DFT results

[PBEsol] skutterudite PrRu4As12, Ir at the Ru position (Ir_Ru), substitution level 1/8: density of states within about 0.4 eV of the Fermi level = 0.613 states/eV per atom, spin polarisation near the Fermi level = 55.00 %, net spin moment of the cell = 3.486 μB, largest spin moment on one atom = 1.905 μB
[HSE06] HfNb4MoN6 [R3], P at the N position (P_N) (site 1 of 2), substitution level 1/24: density of states within about 0.4 eV of the Fermi level = 0.139 states/eV per atom
[LDA] ordered Ba0.8Sr0.2Au [P4/mmm]: density of states within about 0.4 eV of the Fermi level = 0.717 states/eV per atom
[r2SCAN] ordered Hf1.5Zr0.5CS [P3m1]: density of states within about 0.4 eV of the Fermi level = 0.198 states/eV per atom
[MS-PBEl] Zr2CuAs4 [P-4m2], neutral As antisite on the Zr site (As_Zr), supercell of 28 atoms: density of states within about 0.4 eV of the Fermi level = 0.265 states/eV per atom
[TM] Sc3S4 [I4/mmm], neutral Sc vacancy (V_Sc) (site 2 of 2), supercell of 35 atoms: density of states within about 0.4 eV of the Fermi level = 0.177 states/eV per atom
[OFR2] TiRhP [P31m], As at the P position (As_P) (next to 6 Rh and 3 Ti), substitution level 1/9: density of states within about 0.4 eV of the Fermi level = 0.641 states/eV per atom
[LDA] Ag2HfP2 [C2/m] (remark: doubtful: the average over energy may be far from the value at the Fermi level itself, and can even change the other way): density of states within about 0.4 eV of the Fermi level = 0.174 states/eV per atom